DFT results

BLYP gives tetragonal Co2NbSi2 in I4/mmm a density of states within about 0.2 eV of the Fermi level of 0.495 states/eV per atom. r2SCAN gives face-centered cubic Pd ([110] axis strained uniaxially by +1.2%) a density of 11.81 g/cm³, a mean distance to the nearest neighbour of 2.759 Å, a shortest distance from Pd to its first shell of neighbours of 2.759 Å, a longest distance from Pd to its first shell of neighbours of 2.797 Å and a mean transverse strain of -0.469 %. When unstrained Pd (cubic, Fm-3m) is measured, the density is 12 g/cm³ (293 K). MACE-MPA-0 (machine-learned potential) predicts that tetragonal In3GaSb4 in I-42m has a shear modulus (Hill average) of 19.67 GPa, a Young's modulus (Hill average) of 51.23 GPa, an elastic constant C11 of 58.72 GPa, an elastic constant C12 of 35.23 GPa, an elastic constant C13 of 35.56 GPa and an elastic constant C33 of 58.15 GPa. mBEEF predicts that hexagonal WMo2Se2Te4 in P-6m2 (-3% equibiaxial strain in (0001)) has a computed smallest direct gap of 0.923 eV. PBEsol predicts that orthorhombic Al2Ir in Pmmm has a volume of 14.1 Å³ per atom. WC predicts that Cs3Li3Bi2 in R-3m has a formation energy of -0.54 eV per atom. PET-OMAD-S (machine-learned potential) predicts that NbCo2Cu in Fm-3m (+0.75% biaxial strain in the (001) plane) has a lowest optical phonon at the zone centre (negative if imaginary) of 194.1 cm⁻¹. PBEsol predicts that orthorhombic Ta3Ru4Cu in Pmmm ([001] axis strained uniaxially by +3%) has a lowest optical phonon at the zone centre (negative if imaginary) of 73.46 cm⁻¹. PBEsol predicts that tetragonal HfNbO4 in I41md has a density of states within about 0.4 eV of the Fermi level of 0.506 states/eV per atom. revTPSS gives V4CN in C2/m (remark: doubtful: it includes the strain energy of another functional's geometry) a formation energy of -0.75 eV per atom. PBEsol gives rhombohedral Zn3Sn in R-3m a lowest optical phonon at the zone centre (negative if imaginary) of 44.41 cm⁻¹. PBEsol gives trigonal WV2SiC4 in P3m1 a formation energy of 0.18 eV per atom.